{"formula": "Si–H bond-breaking reaction of SiH₂(OH)-H with water in the aqueous phase", "case": "3 further explicit waters, in pure water, associative path", "xc": "PBE0-D3(BJ)/SMD//B3LYP-D4", "remark": "this method missed its lab check", "Gibbs free energy barrier at 25 °C (largest rise from the reactants or any preceding minimum) [kJ mol⁻¹]": 94.5, "base-10 logarithm of the per-bond Eyring rate (s⁻¹) in neat water at 25 °C": -3.8}
{"formula": "the aqueous cleavage of the Ge-Si bond of Ge(SiH3)(OH)2-SiH3 (a cluster model of SiGe) by OH⁻", "case": "no further explicit waters, etchant at 1 mol/L, associative path", "xc": "r2SCAN-D4/SMD//B3LYP-D4", "remark": "this method missed its lab check; with so few waters the barrier may be far off; ωB97M-V's barriers for Ge and SiGe are far above those from measured etch rates", "Gibbs free energy barrier at 25 °C (largest rise from the reactants or any preceding minimum) [kJ mol⁻¹]": 47.7, "log10 k (Eyring, per bond, k in s⁻¹, 25 °C, 1 M etchant)": 4.4}
{"formula": "aqueous-phase scission of the silicon–oxygen bond in SiF₃-OSiH₃ (a molecular model for SiO₂) by the HF₂⁻ ion", "case": "3 further explicit waters, etchant at 1 mol/L, a second alternative to the lowest path found, associative path", "xc": "LC-ωPBE-D3(BJ)/SMD//B3LYP-D4", "remark": "this method missed its lab check; rough, as a constrained structure stands in for a saddle", "Gibbs free energy barrier at 25 °C (largest rise from the reactants or any preceding minimum) [kJ mol⁻¹]": 33.4}
{"formula": "the aqueous cleavage of the Sc-N bond of ScF2(H2O)-NHSc(OH)2(H2O) (a cluster model of ScN) by HF2⁻", "case": "3 further explicit waters, etchant at 1 mol/L, a path on which the metal first binds the new group", "xc": "ωB97M-V/SMD//B3LYP-D4", "remark": "this method missed its lab check; the metal has fewer neighbors than in many solids, so may react far more easily than its film; the metal may hold too few waters; ωB97M-V's barriers on metals are below measured ones; forms with a further bridge, which can be much lower, were left out", "Gibbs free energy barrier at 25 °C (largest rise from the reactants or any preceding minimum) [kJ mol⁻¹]": 47.4, "log10 k (Eyring, per bond, k in s⁻¹, 25 °C, 1 M etchant)": 4.5}